Computed values

Q: What does r2SCAN give for Si3O4N2H2 [I-42m, No. 121]?
A: The density is 1.81 g/cm³, the energy above competing phases is 12 meV/atom and the cohesive energy is 5.60 eV/atom.

Q: What does r2SCAN+U give for BaNiTiO4 [P1]?
A: The density is 6.04 g/cm³ and the energy above competing phases is 32 meV/atom.

Q: What does r2SCAN+rVV10 give for Zn3Fe2Al4Te12 [P1, No. 1]?
A: The density is 5.13 g/cm³, the energy above competing phases is 41 meV/atom and the cohesive energy is 3.26 eV/atom.

Task: estimate the r2SCAN result for SrTh2H6 [P4/nmm, No. 129].
Answer: density 7.31 g/cm³, energy above competing phases 25 meV/atom, cohesive energy 3.65 eV/atom and states at Fermi level 0.31 per eV per atom